DFT results

When Zr substituting for Hf in free-standing monolayer 1T-HfSe2 is calculated with rev-vdW-DF2, the q at E_F = E_VBM + E_g/2 is 0.00 e.
We ran BEEF-vdW + harmonic transition-state theory on rescaled rev-vdW-DF2 geometries and vibrations on outward hydrogen transport at the TiSi2(111) surface (C54 phase, Si termination) (axes a < b < c, 1.5 H atoms/nm², from its most stable site 2.15 to 4.3 Å deep to that up to 2.15 Å deep, no tunneling) (remark: not checked against measurements; the clean surface is partly reconstructed) and found that its decadic logarithm of the 200 °C rate coefficient in s⁻¹ is 9.4, its decadic logarithm of the 300 °C rate coefficient in s⁻¹ is 10.1 and its decadic logarithm of the 400 °C rate coefficient in s⁻¹ is 10.6.
We ran scalar-relativistic LDA on a free pair of neutral nitrogen and lead atoms (energies in the center-of-mass system, collision at zero impact parameter, lowest state found) (remark: not checked against measurements; lacks spin-orbit coupling, which matters here) and found that its r_min(E = 1 eV) is 1.508 Å, its r_min(E = 3 eV) is 1.454 Å, its r_min(E = 10 eV) is 1.333 Å, its r_min(E = 30 eV) is 1.159 Å and its r_min(E = 100 eV) is 0.920 Å.
We ran HSE06 on V_O defect in the interface region of a-HfO2 on a-InGaZnO4 (1.0 Å into the amorphous InGaZnO4 from interface 1, total charge +2, reaction: H in the O vacancy + H on a nearby anion → the vacancy + H2) (remark: one path at one site in one model; not checked against measurements) and found that its E_TS − E_IS is 2.21 eV, its reverse energy barrier is 0.60 eV and its energy difference between final and initial states, E_f − E_i is 1.61 eV.
We ran DD-RSH-CAM on interstitial B in hexagonal La2O3 (P-3m1) (remark: r2SCAN misplaces the host's 4f levels; a lower state may be missing; the host's gap may be too wide; this method missed its lab check) and found that its (3+/1-) thermodynamic transition level above the valence band edge is 4.84 eV, its (3+/1-) thermodynamic transition level below the conduction band edge is 1.44 eV, its (1-/3-) thermodynamic transition level above the valence band edge is 5.07 eV and its (1-/3-) thermodynamic transition level below the conduction band edge is 1.21 eV.
When an O atom (bonded to 3 Ga; 3.20 Å from the defect) at interstitial H (charge -1; as a hydroxyl; nearest metals Ga at 2.4 Å, Ga at 2.5 Å, Ga at 2.5 Å, Ga at 2.6 Å and Ga at 2.9 Å) in Ga2O3 in the amorphous state is calculated with LAK on r²SCAN geometries (remark: such values missed their lab check; a learned potential made the glass; metals trap two of the electrons, and in HSE06 such forms are almost never as stable as charge +1), the C_Q (e²qQ/h) of ¹⁷O is 6.56 MHz.
When an In atom (bonded to 5 O and 1 H; to 5 O without the defect; 2.23 Å from the defect) at interstitial H (charge -1; as H on metal; nearest metals In at 1.8 Å, In at 2.2 Å, In at 2.8 Å, In at 3.4 Å and In at 3.5 Å) in amorphous In2O3 is calculated with r²SCAN (remark: such values missed their lab check, which had only other elements; a learned potential made the glass; usually not the lowest form at this charge; the sign means little, as η is near 1), the C_Q(¹¹⁵In) is -163 MHz and the η_Q is 0.96.
When the reaction Ni(acac)2* → Ni(CH3C(O)CC(CH3)O)(acac)* + H* on Al/Ni-terminated NiAl(110) precovered with 1.2 acac per nm² (1.64 nm² cell, acac: acetylacetonate) is calculated with optB88-vdW//rev-vdW-DF2 (remark: the same calculation in rev-vdW-DF2 missed its lab check on clean surfaces' barriers), the energy barrier for the surface reaction from the adsorbed initial state is 1.64 eV and the ΔE_TS relative to the clean surface (gas-phase reference for both) is -0.29 eV.
When the (10-10)-plane 180° domain wall of wz-GaP (zigzag inversion domain boundary of IDB* type, (0001) biaxial strain of +3%) is calculated with PBEsol (remark: not checked against measurements; sensitive to the k-mesh), the domain wall energy per unit area is 184.6 mJ/m².
When a Ru self-adatom on Ru(0001) with 25 at.% Bi in the outermost layer is calculated with RPBE (remark: not checked against measurements; the clean slab's structure differs between functionals; the added element's arrangement is assumed), the hopping barrier along the easiest diffusion direction is 1.031 eV and the E_a for exchange with a surface atom is 0.668 eV.
When pyridine adsorbed on bare GaAs(110) (not dissociated, surface concentration 0.74E14 cm-2) is calculated with rev-vdW-DF2//r²SCAN+rVV10 (remark: the same calculation in r2SCAN+rVV10 missed its lab check), the binding energy to the surface (negative if bound) is -1.17 eV.
When interstitial F at the asymmetric 52.2° grain boundary (3 -4 0)/(2 -11 10) (Σ75) in bcc Mo (site ranked 67 of 129 from the most stable by a learned potential, 0.67 solute atoms per nm²) is calculated with LAK + Landauer transport (remark: the same calculation in r2SCAN missed its lab check on pure metals' clean boundaries), the solute-induced increase in specific grain boundary resistance is 0.084 fΩ m², the RA is 1.08 fΩ m², the R̄ (incident from (3 -4 0) grain) is 55.5 %, the R̄ (incident from (2 -11 10) grain) is 54.8 % and the area-normalized Landauer conductance is 0.5094 ×10¹⁵ S/m².
When V_O with NH added, near the amorphous Al2O3/amorphous InGaZn4O7 interface (z = 0.2 Å into amorphous Al2O3, with z = 0 at interface 1) is calculated with HSE06 (remark: one site in one model; the passivant doesn't stay bonded at the defect), the total spin moment in charge state +2 is 0.00 μB.
When the ligand transfer F* + HCl → Cl* + HF, which hands Cl to the added Zr atom (originally bonded to 6 F) on β-phase ZrF4(100) with a single added ZrF4 unit (1.54 nm² supercell) is calculated with RPBE//r²SCAN+rVV10 (remark: r2SCAN+rVV10 missed its lab check on barriers; the saddle may be that of another motion), the E(TS) − E(adsorbed state) is -0.04 eV, the E_TS relative to the separated reactants is -0.11 eV, the energy barrier of the back reaction from the adsorbed products is -0.22 eV and the effective barrier including desorption, defined as the largest rise from any state to a later state is 0.56 eV.
We ran ωB97M-V//ωB97X-D3(BJ) on the gas-phase dissociation Si2H5⁺ → SiH2 + SiH3⁺ (remark: not checked against measurements) and found that its 0 K dissociation energy is 2.78 eV.
We ran r²SCAN+rVV10 on the reaction Si-OH + NH3 → Si-NH2 + H2O of one molecule with one Si-OH bond in non-crystalline SiO2 with 1 mol of OH per 6 mol of Si (simulation cell Si36O75H6) (at one 1.61 Å bond picked for a low transition state, with the attacked Si bonded to 4 O, and the leaving O to 1 H and 1 Si at an angle of 131° to the bond, in the product) (remark: the glass is a bond-switching model) and found that its net Bader charge of the silicon atom under attack is 3.22 e and its q_Bader(N of the molecule) is -1.64 e.